- CdZnInOF5 (Cmmm): G0W0 from r2SCAN onset of fast impact ionization (II) by conduction electrons in one-shot GW 13.9 eV, onset of fast hole impact ionization (II) in one-shot GW 12.4 eV, G0W0 electron lifetime at 15 eV above the CBM 6.36 fs, calculated G0W0 quasiparticle gap used in the ionisation rate calculation 4.19 eV
- Sc5O4 (P-3m1): DFT (r2SCAN) (remark: the magnetic order is undecided) net spin moment 0.00 Bohr magnetons per atom
- selenium dioxide (No. 176), (21$\bar{3}$0) surface: r2SCAN+rVV10 (remark: may be polar) surface formation energy 0.39 J m⁻²
- NaAgIn$_{2}$Se$_{4}$ (No. 160): hybrid DFT (HSE06) calculated electronic band gap 1.02 eV